DFT results

TeSeO4 (C2221)
functional: LDA
remark: doubtful: it includes the strain energy of another functional's geometry
energy of mixing ΔE_mix (reference states: TeO2 and SeO2, both in space group P41212): 7.181 meV per atom

Te3SeO8 (C2)
functional: HSE06
remark: doubtful: it includes the strain energy of another functional's geometry
energy of mixing ΔE_mix (reference states: TeO2 and SeO2, both in space group P41212): 0.479 meV per atom